{"compound": "baddeleyite-type HfO₂", "system": "iron interstitial, charge 0, spin 1, about C1 symmetry, nucleus: Fe with 3 O at 1.96 to 2.04 Å and 4 Hf at 2.55 to 2.75 Å, part of the defect and with the most spin", "method": "HSE06", "∫(ρ↑ − ρ↓) dV over the atom's Voronoi cell [electrons]": 2.580, "N_s↑ − N_s↓ in the atom's PAW sphere [electrons]": -0.004, "p-projected spin magnetization within the atom's PAW sphere [electrons]": -0.017, "d-orbital spin population in the atom's PAW sphere [electrons]": 2.636}
{"compound": "diamond cubic Si", "space_group": "Fd3̄m, no. 227", "system": "substitutional vanadium dopant, charge -1, spin 1, about Td symmetry, nucleus: Si with 3 Si at 2.34 Å and 1 V at 2.45 Å, 2.45 Å from the atom with the most spin, mean of 4 alike", "method": "r²SCAN on HSE06 geometries", "∫(ρ↑ − ρ↓) dV over the atom's Voronoi cell [electrons]": -0.027}
{"compound": "α-quartz SiO₂", "space_group": "P3₂21, no. 154", "system": "defect pair of a magnesium substitutional on silicon and the hydrogen interstitial, charge 0, spin 1/2, about C1 symmetry, nucleus: Si with 4 O at 1.61 Å, 1.61 Å from the atom with the most spin", "method": "r²SCAN on HSE06 geometries", "∫(ρ↑ − ρ↓) dV over the atom's Voronoi cell [electrons]": -0.002}
{"compound": "β-Si₃N₄", "space_group": "P6₃/m, no. 176", "system": "platinum interstitial, charge -1, spin 1/2, about C3h symmetry, nucleus: Pt with 9 N at 2.55 to 2.93 Å and 3 Si at 2.58 Å, part of the defect and with the most spin", "method": "r²SCAN on HSE06 geometries", "remark": "this charge is never the stable one", "∫(ρ↑ − ρ↓) dV over the atom's Voronoi cell [electrons]": 0.350}
{"compound": "4H-SiC", "system": "defect pair of a silicon vacancy and the fluorine interstitial, 4H polytype, charge -2, spin 1/2, on the quasi-cubic site of Si, about Cs symmetry, nucleus: C with 4 Si at 1.87 to 1.90 Å, 2.94 Å from the atom with the most spin, mean of 2 alike", "method": "r²SCAN on HSE06 geometries", "∫(ρ↑ − ρ↓) dV over the atom's Voronoi cell [electrons]": 0.011}
{"compound": "monoclinic ordered Hf₀.₅Zr₀.₅O₂", "space_group": "Pc, no. 7", "system": "carbon substitutional on oxygen, polar orthorhombic phase, Hf and Zr in alternate (001) planes, charge -1, spin 1/2, on the O site with 2 Hf and 2 Zr at a mean 2.19 Å, about C1 symmetry, nucleus: Hf with 6 O at 2.08 to 2.31 Å and 1 C at 2.23 Å, 2.23 Å from the atom with the most spin", "method": "r²SCAN on HSE06 geometries", "remark": "this charge is never the stable one", "∫(ρ↑ − ρ↓) dV over the atom's Voronoi cell [electrons]": 0.040}
{"compound": "tetragonal rutile SnO₂", "system": "gallium substitutional on tin, charge 0, spin 1/2, about C2v symmetry, nucleus: Sn with 6 O at 2.05 to 2.09 Å, 4.84 Å from the atom with the most spin, mean of 4 alike", "method": "HSE06", "∫(ρ↑ − ρ↓) dV over the atom's Voronoi cell [electrons]": 0.000}
{"compound": "anatase TiO₂", "space_group": "I4₁/amd, no. 141", "system": "copper substitutional on titanium, charge -2, spin 1/2, about C2v symmetry, nucleus: Ti with 6 O at 1.86 to 2.01 Å, 3.71 Å from the atom with the most spin, mean of 2 alike", "method": "PBEsol on HSE06 geometries", "∫(ρ↑ − ρ↓) dV over the atom's Voronoi cell [electrons]": 0.019}
{"compound": "monoclinic InGaZnO₄", "space_group": "P2/m, no. 10", "system": "defect pair of a fluorine substitutional on oxygen and the fluorine interstitial, Ga and Zn ordered in rows, charge +2, spin 1, on the O site with 2 Ga and 2 Zn at a mean 1.99 Å, about C1 symmetry, nucleus: F with 1 Ga at 1.89 Å and 2 Zn at 2.00 to 2.03 Å, part of the defect, 4.51 Å from the atom with the most spin", "method": "HSE06", "remark": "the defect's images may have set the spin's place", "∫(ρ↑ − ρ↓) dV over the atom's Voronoi cell [electrons]": 0.018, "p-projected spin magnetization within the atom's PAW sphere [electrons]": 0.018}
{"compound": "hexagonal La₂O₃", "system": "oxygen divacancy, charge -2, spin 1, on the O site with 6 La at a mean 2.73 Å and the O site with 4 La at a mean 2.39 Å, about Cs symmetry, nucleus: La with 5 O at 2.35 to 2.88 Å, 3.81 Å from the atom with the most spin, mean of 2 alike", "method": "r²SCAN on HSE06 geometries", "∫(ρ↑ − ρ↓) dV over the atom's Voronoi cell [electrons]": 0.167}